Computed values

| crystal | case | theory | result |
|---|---|---|---|
| S occupying a Ru site at the coincidence-site-lattice Σ9 (221)[11̄0] symmetric tilt boundary in CsCl-type RuAl | lowest-energy site, one solute atom per 0.80 nm² | DFT (r2SCAN) | smallest S-Ru spacing around the S solute 2.30 Å; smallest S-Al spacing around the S solute 2.36 Å; Bader charge of solute S -1.15 e; V_Voronoi of the S solute 15.1 Å^3 |
| hcp Ru Σ7 (213̄0)[0001] symmetrical tilt grain boundary with S impurity | lowest-energy site, one solute atom per 0.61 nm² | DFT (r2SCAN) | smallest S-Ru spacing around the S solute 2.21 Å; Bader charge of solute S -0.57 e; V_Voronoi of the S solute 13.7 Å^3 |